Crystal	Case	Method	Remark	Infrared intensity (per cell, summed over both in-plane directions) [km/mol]
amorphous InGaZnO<sub>4</sub> with 6.9 OH/nm²	band of the bend of OH bonded to Ga and In (mixed with the bend of OH bonded to two Zn; the 3rd highest in wavenumber of 4 such; one mode per cell) at the reacting site after the step O-H* + O-WF5* → (O)2WF4* + HF (earlier: WF6 binds at O-H and loses F as HF), cell area 1.2 nm²	DFT (PBEsol)	not checked against measurements; one small patch, and a learned potential made the glass; the product may have lower forms; rough, from few k-points	40